When K on Ta's site in TaN (space group P-62m) (the lowest of the inequivalent sites) is calculated with optB86b-vdW on r2SCAN geometries (remark: not checked against measurements; may not be converged with the cell's size), the heat of solution of potassium (references: bulk K and bulk Ta) is 4.84 eV.

We ran r2SCAN+rVV10 on rescaled r2SCAN geometries on F trapped at a vacancy of N in TiTaN2 (space group I41/amd) (F next to 3 Ta and 3 Ti and 12 N, including the vacancy's formation, F taken from F2 gas, removed N referred to the pure element) (remark: not checked against measurements; the real crystal is probably full of vacancies, unlike this ideal one) and found that its energy of solution ΔE_sol (ZPE not included) is -0.24 eV and its ZPE-corrected solution energy (ZPE from r2SCAN) is -0.24 eV.

When osmium incorporated on the silicon sublattice in Ti₅Si₃ (pentatitanium trisilicide) (space group P6₃/mcm) (chemical-potential range limited by precipitation of the pure elements or by vacancies forming spontaneously, without other compounds as competing phases) is calculated with PBEsol on r2SCAN geometries (remark: not checked against measurements), the solution energy of Os under Ti-rich conditions, relative to bulk Os is -0.21 eV and the solution energy of Os under Si-rich conditions, relative to bulk Os is 2.03 eV.

We ran r²SCAN on beryllium incorporated on the titanium sublattice in TiB₂ (titanium diboride) (space group P6/mmm) (remark: not checked against measurements; may not be converged with the cell's size) and found that its heat of solution of beryllium (references: bulk Be and bulk Ti) is 4.40 eV.

We ran PBEsol on r2SCAN geometries on a rhenium interstitial defect in IrSi (iridium monosilicide) (space group Pnma) (remark: not checked against measurements) and found that its solution energy of Re relative to bulk Re is 3.24 eV.

We ran optB86b-vdW on r2SCAN geometries on a manganese interstitial defect in Nb₂N (diniobium nitride) (space group P-31m) (remark: not checked against measurements; it pushes an atom of N off its site) and found that its solution energy of Mn relative to bulk Mn is 4.34 eV.

When tantalum incorporated on the molybdenum sublattice in MoN (molybdenum mononitride) (space group Pnma) is calculated with r²SCAN (remark: not checked against measurements; the perfect host can distort, which makes this less sure), the heat of solution of tantalum (references: bulk Ta and bulk Mo) is -1.17 eV.

When I bound to the Al vacancy in PtAl₂ (platinum dialuminide) (space group Fm-3m) (I neighbouring 4 Pt and 6 Al, vacancy creation included, I from HI precursor giving off H₂, Al removed to its elemental phase) is calculated with r2SCAN+rVV10 on rescaled r2SCAN geometries (remark: not checked against measurements), the energy of solution ΔE_sol (ZPE not included) is 2.96 eV and the ZPE-corrected solution energy (ZPE from r2SCAN) is 2.98 eV.

We ran DD-PBE0 on r2SCAN geometries on an interstitial Co atom in Si-rich hydrogenated amorphous silicon nitride (a-SiN:H) containing 13 at.% H (in charge state +1, EF = (E_VBM + E_CBM)/2, averaged over the most favourable site per cell) (remark: not checked against measurements; the glass is a bond-switching model; the glass settled further in some cells; this method may prefer other sites) and found that its E_sol vs. isolated Co atom is -2.12 eV.

We ran r²SCAN on an extra Al atom in amorphous Ti38B25N37 (relaxed from the largest voids, mean over sites) (remark: not checked against measurements; a learned potential made the glass) and found that its solution energy referenced to bulk Al is 0.04 eV.

We ran RPBE on r2SCAN geometries on interstitial Li in Mo2N (space group I41/amd) (remark: not checked against measurements; the host's order may not be its lowest; the perfect host can distort, which makes this less sure) and found that its solution energy of Li relative to bulk Li is 3.10 eV.

When Pd on Mo's site in Mo3Si (space group Pm-3n) is calculated with optB86b-vdW on r2SCAN geometries (remark: not checked against measurements), the heat of solution of palladium (references: bulk Pd and bulk Mo) is 1.39 eV.

We ran optB86b-vdW on r2SCAN geometries on an iron interstitial defect in HfN (hafnium nitride) (space group Fm-3m) (remark: not checked against measurements; it pushes an atom of N off its site) and found that its solution energy of Fe relative to bulk Fe is 6.93 eV.

When amorphous Si₃N₄ with one added Ti atom (in charge state +4, EF = (E_VBM + E_CBM)/2, averaged over the most favourable site per cell) is calculated with DD-PBE0 on r2SCAN geometries (remark: not checked against measurements; a learned potential made the glass; the guest binds to a flaw of the glass in some cells), the E_sol vs. isolated Ti atom is -1.73 eV.

When yttrium incorporated on the silicon sublattice in MoSi₂ (molybdenum disilicide) (space group I4/mmm) (chemical-potential range limited by precipitation of the pure elements or by vacancies forming spontaneously, without other compounds as competing phases) is calculated with RPBE on r2SCAN geometries (remark: not checked against measurements; may not be converged with the cell's size), the solution energy of Y under Mo-rich conditions, relative to bulk Y is 2.30 eV and the solution energy of Y under Si-rich conditions, relative to bulk Y is 2.99 eV.

We ran r²SCAN on S bound to the Ni vacancy in Ni₃Si (trinickel silicide) (space group Pm-3m) (S coordinated by 11 Ni and 1 Si, one Si displaced from its site onto the Ni sublattice, vacancy formation energy included, S referenced to S₂ gas and removed Ni to elemental Ni) (remark: not checked against measurements) and found that its energy of solution ΔE_sol (ZPE not included) is 1.62 eV and its ZPE-corrected solution energy is 1.63 eV.

We ran r²SCAN on a helium interstitial defect in ZrSi₂ (zirconium disilicide) (space group Cmcm) (preferred site, He with 5 neighboring Si, referenced to gas-phase He) (remark: not checked against measurements) and found that its energy of solution ΔE_sol (ZPE not included) is 3.12 eV and its ZPE-corrected solution energy is 3.24 eV.

When rhenium incorporated on the titanium sublattice in Ti₃SiC₂ (titanium silicon carbide) (space group P6₃/mmc) (most favorable crystallographically distinct site) is calculated with PBEsol on r2SCAN geometries (remark: not checked against measurements), the heat of solution of rhenium (references: bulk Re and bulk Ti) is 1.46 eV.

When an extra Pd atom in amorphous Ru72B28 (relaxed from the largest voids, mean over sites) is calculated with r²SCAN (remark: not checked against measurements; a learned potential made the glass), the solution energy referenced to bulk Pd is 1.39 eV and the E_sol at the TS of the minimum-barrier hop (vs. bulk Pd) is 3.23 eV.

When an extra Y atom in amorphous sp²-bonded BN (charge +3, Fermi level at mid-gap, mean over cells' lowest sites) is calculated with r²SCAN (remark: not checked against measurements; the glass is a bond-switching model; the glass settled further in some cells), the solution energy referenced to bulk Y is -0.44 eV and the E_sol vs. isolated Y atom is -4.55 eV.

When amorphous Sc₂O₃ with one added Ru atom (in charge state +3, EF = (E_VBM + E_CBM)/2, averaged over the most favourable site per cell) is calculated with HSE06 on r2SCAN geometries (remark: not checked against measurements; a learned potential made the glass), the E_sol vs. isolated Ru atom is -3.08 eV.

When Ta on Al's site in Ti2AlN (space group P63/mmc) is calculated with optB86b-vdW on r2SCAN geometries (remark: not checked against measurements), the heat of solution of tantalum (references: bulk Ta and bulk Al) is 1.34 eV.

When one Xe atom in TiSi₂O₆ (amorphous) (lowest-energy site in one cell, centered 3.06 Å from the nearest atom of the pristine glass, shortest contact Xe–O 3.22 Å) is calculated with r2SCAN+rVV10 (remark: not checked against measurements; a learned potential made the glass), the solution energy (relative to the free gas, negative if bound) is -0.25 eV and the change in zero-point energy on dissolution is 0.01 eV.

When platinum incorporated on the tungsten sublattice in WN (tungsten mononitride) (space group Pm-3m) (chemical-potential range limited by precipitation of the pure elements or by vacancies forming spontaneously, without other compounds as competing phases) is calculated with optB86b-vdW on r2SCAN geometries (remark: not checked against measurements), the solution energy of Pt under W-rich conditions, relative to bulk Pt is 3.19 eV and the solution energy of Pt under N-rich conditions, relative to bulk Pt is 2.11 eV.

When one Ne atom in Y₂Si₂O₇ (amorphous) (lowest-energy site in one cell, centered 2.56 Å from the nearest atom of the pristine glass, shortest contact Ne–O 2.60 Å) is calculated with r2SCAN on r2SCAN+rVV10 geometries (remark: not checked against measurements; a learned potential made the glass), the solution energy (relative to the free gas, negative if bound) is 0.11 eV.

We ran PBEsol on rescaled r2SCAN geometries on an iodine interstitial defect in IrO₂ (iridium oxide) (space group P4₂/mnm) (ground-state interstitial configuration, 3 O + 1 Ir nearest neighbours of I, Ir host atoms displaced from ideal positions, μ_I from I2 gas) (remark: not checked against measurements; the small cell strains the interstitial, raising its energy) and found that its energy of solution ΔE_sol (ZPE not included) is 8.24 eV and its ZPE-corrected solution energy (ZPE from r2SCAN) is 8.27 eV.

When bismuth incorporated on the silicon sublattice in TiSi₂ (titanium disilicide) (space group Fddd) is calculated with RPBE on r2SCAN geometries (remark: not checked against measurements), the heat of solution of bismuth (references: bulk Bi and bulk Si) is 2.42 eV.

We ran r2SCAN+rVV10 on r2SCAN geometries on amorphous Na₂Si₂O₅ with one added Rh atom (in charge state +1, EF = (E_VBM + E_CBM)/2, averaged over the most favourable site per cell) (remark: not checked against measurements; a learned potential made the glass) and found that its solution energy referenced to bulk Rh is 2.30 eV and its E_sol vs. isolated Rh atom is -3.49 eV.

When iron incorporated on the aluminum sublattice in ScAl (space group Pm-3m) is calculated with r²SCAN (remark: not checked against measurements), the heat of solution of iron (references: bulk Fe and bulk Al) is 0.64 eV.

When an extra Ga atom in amorphous SiO2 with one OH group to six Si (charge +2, Fermi level at mid-gap, mean over cells' lowest sites) is calculated with DD-PBE0 on r2SCAN geometries (remark: not checked against measurements; the glass is a bond-switching model), the E_sol vs. isolated Ga atom is -0.50 eV.

When manganese incorporated on the nickel sublattice in Ni₂Al₃ (space group P-3m1) (chemical-potential range limited by precipitation of the pure elements or by vacancies forming spontaneously, without other compounds as competing phases) is calculated with optB86b-vdW on r2SCAN geometries (remark: not checked against measurements), the solution energy of Mn under Ni-rich conditions, relative to bulk Mn is 1.82 eV and the solution energy of Mn under Al-rich conditions, relative to bulk Mn is 0.27 eV.

We ran r²SCAN on interstitial Sn in Ti2AlC (space group P63/mmc) (remark: not checked against measurements; it pushes an atom of Al off its site) and found that its solution energy of Sn relative to bulk Sn is 0.23 eV.